{"compound": "cyclo[C(CHC)CH(O)CCHCHCH](ads) + O(ads) → cyclo[C(CHC)CCHCHCCH(O)](ads) + OH(ads) on Ru(10-15)", "method": "rev-vdW-DF2", "carbon-hydrogen distance in the activated complex (bond being broken) [Å]": 1.49, "r(H···O) of the newly forming bond in the transition structure [Å]": 1.18, "magnitude of the TS imaginary frequency with the slab atoms held fixed [cm^-1]": 1539, "net adsorbate charge at the transition state from Bader analysis [e]": -2.27, "ZPE correction to the forward barrier [eV]": -0.13}